DFT results

compound  system  theory  remark  atomic s spin population ρs in the PAW sphere [electrons]  l = 1 projected spin population in the atom's PAW augmentation sphere [electrons]
InGaZnO₄ quenched into the amorphous state at 3 K ps⁻¹  O atom (neighbours Ga at 1.82 Å (which has 3 O), Zn at 1.89 Å (4 O), In at 2.18 Å (6 O); 3.0 Å from the defect) at an O vacancy holding one H (charge 0; as H on metal; the missing O was bonded to 1 In, 1 Ga and 2 Zn; nearest metals Ga at 1.8 Å, Zn at 2.1 Å, In at 2.4 Å, Zn at 2.5 Å and Ga at 3.5 Å)  HSE06 on r2SCAN geometries  a learned potential made the glass; it may ionize in a larger cell; this form is never the stable one in HSE06  0.005  0.057